First-principles data

Q: What does PBE give for a sheet of Bi3SbS3Te3 (-1% biaxial strain in its plane)?
A: The effective mass of electrons is 0.12 m₀.

Q: What does optB88-vdW give for LaYO3 [P3m1]?
A: The effective mass of electrons is 1.09 m₀.